First-principles data

MnAl5 (space group Pmma) / r²SCAN / maximum spin moment within an atomic sphere: 2.63 Bohr magnetons
titanium telluride Ti₂Te (space group I4/mmm, no. 139) / r²SCAN / spectral position of the reflectivity minimum: 550 nm / reflectivity at the dip: 50 %